| Crystal | Symmetry | System | lab value | Functional | Remark | Result |
|---|---|---|---|---|---|---|
| BaCu2S2 | Pnma | neutral Ba vacancy, 40-atom cell, from the pure elements | - | r²SCAN+D4 | - | ΔE<sub>f</sub> 4.63 eV |
| SeTeZn<sub>2</sub> | Cm | I<sub>Se</sub> (site 2 of 2), dopant: I, 12.5% | undoped ZnSe0.5Te0.5 (alloy, F-43m): band gap 2.3 eV | HSE06 | - | theoretical max. energy gap near E<sub>F</sub> 1.966 eV; theoretical HOMO-LUMO energy gap ΔE<sub>HL</sub> 0.000 eV |
| (101) Mn<sub>5</sub>MoV<sub>4</sub> surface | P4/mmm | 11.2 Å thick | - | PBEsol | doubtful: the cell isn't fully relaxed | work function Φ 4.02 eV |
| Ac<sub>2</sub>Cu<sub>2</sub>O<sub>2</sub>SSe | Imma | - | - | mBJ | - | theoretical band gap E<sub>g</sub> 2.19 eV |